## monoclinic Cr1 F2 [P21/c], temperature: 300
HSE06 results
proportion of heat-carrying phonon scattering due to 4-phonon interactions at room temperature (Peierls-Boltzmann equation, HSE06 hybrid functional): 16.4 %
phonon mean-free-path at a normalised accumulated thermal conductivity of 0.5 at room temperature (Peierls–Boltzmann equation, HSE06): 8.7 nm

## monoclinic NaNiO2, temperature: 300
HSE06 results
proportion of heat-carrying phonon scattering due to 4-phonon interactions at room temperature (Peierls-Boltzmann equation, HSE06 hybrid functional): 9.6 %
phonon mean-free-path at a normalised accumulated thermal conductivity of 0.5 at room temperature (Peierls–Boltzmann equation, HSE06): 18.1 nm

## monoclinic Cl2 Ni1 O6 [P21], temperature: 300
HSE06 results
proportion of heat-carrying phonon scattering due to 4-phonon interactions at room temperature (Peierls-Boltzmann equation, HSE06 hybrid functional): 50.0 %
phonon mean-free-path at a normalised accumulated thermal conductivity of 0.5 at room temperature (Peierls–Boltzmann equation, HSE06): 3.7 nm

## trigonal F1 Li2 O2 V1 [P-3m1], temperature: 300
HSE06 results
proportion of heat-carrying phonon scattering due to 4-phonon interactions at room temperature (Peierls-Boltzmann equation, HSE06 hybrid functional): 19.0 %
phonon mean-free-path at a normalised accumulated thermal conductivity of 0.5 at room temperature (Peierls–Boltzmann equation, HSE06): 8.3 nm

## tetragonal N1 Sb1 Th1 Zn1 [P4/nmm], temperature: 300
HSE06 results
proportion of heat-carrying phonon scattering due to 4-phonon interactions at room temperature (Peierls-Boltzmann equation, HSE06 hybrid functional): 10.6 %
phonon mean-free-path at a normalised accumulated thermal conductivity of 0.5 at room temperature (Peierls–Boltzmann equation, HSE06): 10.6 nm

## cubic Mg3 Ni1 O4 [Pm-3m], temperature: 300
HSE06 results
proportion of heat-carrying phonon scattering due to 4-phonon interactions at room temperature (Peierls-Boltzmann equation, HSE06 hybrid functional): 6.2 %
phonon mean-free-path at a normalised accumulated thermal conductivity of 0.5 at room temperature (Peierls–Boltzmann equation, HSE06): 203.6 nm

## LaSeS [P21/c], temperature: 300
HSE06 results
proportion of heat-carrying phonon scattering due to 4-phonon interactions at room temperature (Peierls-Boltzmann equation, HSE06 hybrid functional): 5.8 %
phonon mean-free-path at a normalised accumulated thermal conductivity of 0.5 at room temperature (Peierls–Boltzmann equation, HSE06): 15.4 nm

## rhombohedral B2 Ir1 O6 V1 [R-3], temperature: 300, grain: 50
HSE06 results
proportion of heat-carrying phonon scattering due to 4-phonon interactions at room temperature (Peierls-Boltzmann equation, HSE06 hybrid functional): 2.0 %
phonon mean-free-path at a normalised accumulated thermal conductivity of 0.5 at room temperature (Peierls–Boltzmann equation, HSE06): 137.7 nm
ratio of polycrystalline to single-crystal lattice thermal conductivity for 50 nm grains at room temperature in HSE06: 32 %

## CuZnF4 [C2/m], temperature: 300
HSE06 results
proportion of heat-carrying phonon scattering due to 4-phonon interactions at room temperature (Peierls-Boltzmann equation, HSE06 hybrid functional): 9.8 %
phonon mean-free-path at a normalised accumulated thermal conductivity of 0.5 at room temperature (Peierls–Boltzmann equation, HSE06): 11.2 nm

## cubic N2 Ni1 O6 [Pa-3], temperature: 300
HSE06 results
proportion of heat-carrying phonon scattering due to 4-phonon interactions at room temperature (Peierls-Boltzmann equation, HSE06 hybrid functional): 41.0 %
phonon mean-free-path at a normalised accumulated thermal conductivity of 0.5 at room temperature (Peierls–Boltzmann equation, HSE06): 9.7 nm

## tetragonal O6 Ta1 V2 [P41], temperature: 300
HSE06 results
proportion of heat-carrying phonon scattering due to 4-phonon interactions at room temperature (Peierls-Boltzmann equation, HSE06 hybrid functional): 6.4 %
phonon mean-free-path at a normalised accumulated thermal conductivity of 0.5 at room temperature (Peierls–Boltzmann equation, HSE06): 25.9 nm

## monoclinic Ir3 Sb2 Te6 Tl1 [C2/m], temperature: 300
HSE06 results
proportion of heat-carrying phonon scattering due to 4-phonon interactions at room temperature (Peierls-Boltzmann equation, HSE06 hybrid functional): 19.3 %
phonon mean-free-path at a normalised accumulated thermal conductivity of 0.5 at room temperature (Peierls–Boltzmann equation, HSE06): 14.5 nm

## trigonal Ca1 Cu2 Hf4 Pt4 Sb1 Sc1 Sn5 [P3m1], temperature: 300
HSE06 results
proportion of heat-carrying phonon scattering due to 4-phonon interactions at room temperature (Peierls-Boltzmann equation, HSE06 hybrid functional): 4.6 %
phonon mean-free-path at a normalised accumulated thermal conductivity of 0.5 at room temperature (Peierls–Boltzmann equation, HSE06): 35.7 nm

## Ni4MnO5 [R-3m], temperature: 300, grain: 20
HSE06 results
proportion of heat-carrying phonon scattering due to 4-phonon interactions at room temperature (Peierls-Boltzmann equation, HSE06 hybrid functional): 8.1 %
phonon mean-free-path at a normalised accumulated thermal conductivity of 0.5 at room temperature (Peierls–Boltzmann equation, HSE06): 66.8 nm

## Be3CoSe4 [P-43m], temperature: 300
HSE06 results
proportion of heat-carrying phonon scattering due to 4-phonon interactions at room temperature (Peierls-Boltzmann equation, HSE06 hybrid functional): 6.1 %
phonon mean-free-path at a normalised accumulated thermal conductivity of 0.5 at room temperature (Peierls–Boltzmann equation, HSE06): 160.3 nm

## CuPd3O4 [Pmna], temperature: 300
HSE06 results
proportion of heat-carrying phonon scattering due to 4-phonon interactions at room temperature (Peierls-Boltzmann equation, HSE06 hybrid functional): 6.3 %
phonon mean-free-path at a normalised accumulated thermal conductivity of 0.5 at room temperature (Peierls–Boltzmann equation, HSE06): 205.3 nm
HSE06 gain in phonon thermal conductivity at room temperature on removing isotope scattering: 9.5 %

## MoBO3 [R-3c], temperature: 300
HSE06 results
proportion of heat-carrying phonon scattering due to 4-phonon interactions at room temperature (Peierls-Boltzmann equation, HSE06 hybrid functional): 3.1 %
phonon mean-free-path at a normalised accumulated thermal conductivity of 0.5 at room temperature (Peierls–Boltzmann equation, HSE06): 89.4 nm
HSE06 gain in phonon thermal conductivity at room temperature on removing isotope scattering: 7.6 %

## delafossite CuCrO2, temperature: 300, grain: 20
HSE06 results
proportion of heat-carrying phonon scattering due to 4-phonon interactions at room temperature (Peierls-Boltzmann equation, HSE06 hybrid functional): 9.6 %
phonon mean-free-path at a normalised accumulated thermal conductivity of 0.5 at room temperature (Peierls–Boltzmann equation, HSE06): 229.4 nm

## trigonal As2 Mo1 Te2 [P3m1], temperature: 300
HSE06+D3 results
proportion of heat-carrying phonon scattering due to 4-phonon interactions at room temperature (Peierls-Boltzmann equation, HSE06 hybrid functional): 7.7 %
phonon mean-free-path at a normalised accumulated thermal conductivity of 0.5 at room temperature (Peierls–Boltzmann equation, HSE06): 34.3 nm

## monoclinic Cu2 Lu1 O4 [C2/c], temperature: 300
HSE06 results
proportion of heat-carrying phonon scattering due to 4-phonon interactions at room temperature (Peierls-Boltzmann equation, HSE06 hybrid functional): 2.8 %
phonon mean-free-path at a normalised accumulated thermal conductivity of 0.5 at room temperature (Peierls–Boltzmann equation, HSE06): 91.0 nm

## tetragonal Ca1 Fe1 N1 [P4/mmm], temperature: 300
HSE06 results
proportion of heat-carrying phonon scattering due to 4-phonon interactions at room temperature (Peierls-Boltzmann equation, HSE06 hybrid functional): 8.1 %
phonon mean-free-path at a normalised accumulated thermal conductivity of 0.5 at room temperature (Peierls–Boltzmann equation, HSE06): 46.6 nm

## cubic O2 W1 [Fm-3m], temperature: 300
HSE06 results
proportion of heat-carrying phonon scattering due to 4-phonon interactions at room temperature (Peierls-Boltzmann equation, HSE06 hybrid functional): 1.6 %
phonon mean-free-path at a normalised accumulated thermal conductivity of 0.5 at room temperature (Peierls–Boltzmann equation, HSE06): 68.2 nm

## orthorhombic Mn3 O10 Sr4 [Cmce], temperature: 300
HSE06 results
proportion of heat-carrying phonon scattering due to 4-phonon interactions at room temperature (Peierls-Boltzmann equation, HSE06 hybrid functional): 14.7 %
phonon mean-free-path at a normalised accumulated thermal conductivity of 0.5 at room temperature (Peierls–Boltzmann equation, HSE06): 3.8 nm

## rhombohedral Cr3 Mg16 S19 [R3], temperature: 300
HSE06 results
proportion of heat-carrying phonon scattering due to 4-phonon interactions at room temperature (Peierls-Boltzmann equation, HSE06 hybrid functional): 8.0 %
phonon mean-free-path at a normalised accumulated thermal conductivity of 0.5 at room temperature (Peierls–Boltzmann equation, HSE06): 31.5 nm